Calculated properties

GGA-PBE run on CHf3N2 (space group P-3m1), biaxial ε_∥ = -0.8%, (0001) plane finished: relative change in the (0001) interplanar spacing = 0.524 %
rev-vdW-DF2 run on Ge2SbScTe5 (space group P3m1), biaxial ε_∥ = -2%, (0001) plane finished: relative change in the (0001) interplanar spacing = 1.611 %